Computed values

compound  symmetry  method  calculated band gap [eV]
TaWIrPt₅  No. 38  DFT-HSE06  0.00